Calculated properties

Compound, Symmetry, System, Method, Remark, Result
Nb8Mn, I4/mmm, (321) surface, r2SCAN meta-GGA, -, work function 3.80 eV
Al9Fe3Y, #12, (110) surface plane, r2SCAN meta-GGA, -, surface energy 1.57 J/m2
MgAu2SnS4, P2, (100) surface, r2SCAN meta-GGA, perhaps lowered by a distortion, surface energy 0.25 J/m2
Ru4Pt3, I4/mmm, (001) surface, r2SCAN meta-GGA, -, surface energy 1.77 J/m2